First-principles data

Task: estimate the r2SCAN+rVV10 result for the band of the O-H stretch of weakly hydrogen-bonded OH bonded to Si (the lower in wavenumber of 2 such; 4 modes per cell) at the reacting site after the step O-SiMe3* + BCl3 → O-BCl2* + SiMe3Cl (earlier: SiMe3(NMe2) binds at O-H and loses NMe2 as HNMe2) on low-cristobalite SiO2(101) (single-silanol coverage: 4.9 nm⁻²) (1.6 nm² cell) (remark: such values missed their lab check in r2SCAN+rVV10; the product may have lower forms; rough for a hydrogen-bonded group).
Answer: anharmonic wavenumber (Morse estimate) 3550 cm-1